Computed values

crystal & space group & case & functional & remark & result \\
\hline
Bi2P2SeTe2S3 & - & free-standing 2D crystal & PBE0@PBE & doubtful & electron affinity (EA) 4.01 eV \\
AgNi2Co2 & R-3m & - & RPBE & - & density of states within about 0.2 eV of the Fermi energy 1.218 states/eV per atom; spin polarization near the Fermi level -75.09 %; largest atomic spin magnetic moment 1.728 Bohr magnetons \\
Lu2Ge2O5 & P-3m1 & - & DFT-PBEsol & - & average electron effective mass 0.38 m_0 \\
Mn3Fe8Co & R32 & -1.5% uniaxial strain along [1-100] & PET-OMat-S (machine-learned potential) & - & strain energy per atom 2.607 meV atom⁻¹; uniaxial normal stress (compression negative) -5.524 GPa \\
Pt2GeSi & P21/m & - & DFT-PBE & - & unit-cell edge length a 5.734 Å; length of lattice vector b 3.686 Å; c-axis lattice parameter 6.114 Å; crystal density 12.62 g/cm³; mean nearest-neighbour distance 2.459 Å; angle between the a and c axes of the conventional cell 90.34 deg \\
Au3CuSn4 & P-3m1 & (0001) plane strained biaxially by +2%, remaining dimensions unchanged & PBE+D3 & doubtful: it includes the strain energy of another functional's geometry & strain energy per atom 25.41 meV atom⁻¹ \\
Li4SbVO6 & C2 & - & DFT-PBE & doubtful & largest atomic spin magnetic moment 1.748 Bohr magnetons \\
Al3Co2Rh & P-3m1 & - & SevenNet-l3i5 (machine-learned potential) & - & formation enthalpy -0.78 eV/atom \\
LuPd2Si2 & I4/mmm & - & DFT-r2SCAN & - & atomic volume 16.6 A^3/atom \\
In3GaP4 & R3m & - & LAK & - & hole conductivity effective mass (directional harmonic mean) 0.246 m_0 \\
HfTiN2 & P-6m2 & - & SevenNet-l3i5 (machine-learned potential) & - & Voigt–Reuss–Hill shear modulus 127.7 GPa; VRH Young's modulus 332.0 GPa; elastic constant C11 468.4 GPa; elastic constant C12 185.6 GPa; elastic constant C13 153.7 GPa; elastic constant C33 572.0 GPa \\
Cd2AsBr & P3m1 & - & r2SCAN+rVV10 & without LO-TO splitting & highest Γ-point phonon frequency 215 cm⁻¹ \\